| Formula | Symmetry | System | Theory | Result |
|---|---|---|---|---|
| orthorhombic cadmium silicon arsenide (CdSiAs₂) | Amm2 | - | DFT-PBEsol | density of states N(E) averaged over approximately E_F ± 0.4 eV 0.264 states/eV per atom; configurational energy (I-42d ordering taken as zero) 130.9 meV per atom |
| monoclinic ordered Ga₀.₈Al₀.₂Sb | Cm | biaxial ε_∥ = +0.8%, (11-20) plane | DFT-r2SCAN | E_strained − E_unstrained 1.253 meV per atom; mean biaxial stress (tension positive) 0.922 GPa |
| C6H18N8O6S2 | P-1 | -3.6% biaxial strain in the (001) plane | HSE06+D3 | calculated band-gap energy 4.26 eV |
| rhombohedral CoNi₃GeSi₃ | R3 | biaxial ε_∥ = +3%, (0001) plane | DFT-r2SCAN | strain perpendicular to the (0001) plane -2.869 % |
| orthorhombic Nb₂TaMoSe₈ | Pmm2 | - | rev-vdW-DF2 | calculated band-gap energy 0.00 eV |
| Ta8Nb2Pd | C2/m | -1.6% uniaxial strain along [010] | DFT-r2SCAN | longest Nb–X distance (X = first-shell neighbor) 2.846 Å; average transverse strain 0.594 % |
| cubic Sc₂Pd₆B | Fm-3m | - | DFT-r2SCAN | ΔE_f -0.82 eV per atom |
| tetragonal Fe₂TeS₆ | P4₂/mnm | under an applied pressure of 5 GPa | PET-OMat-S (machine-learned potential) | V/N 17.5 Å^3/atom |
| monoclinic MgAlSc₈Cd₂Zn₄ | P2/m | - | DFT-r2SCAN | Al-site bond length averaged over the 8 nearest neighbours 2.927 Å |
| monoclinic AsP | C2/m | - | DFT-PBEsol | Θ_D (elastic) 391.4 K |
| triclinic CaGaAlSe₂TeS | P1 | - | TPSSh | calculated minimum direct energy gap 2.857 eV |
| orthorhombic FeCo₃Ni₄ | Immm | - | PET-OMat-S (machine-learned potential) | min. optical phonon freq. at Γ (imag. as negative) 148.4 cm^-1 |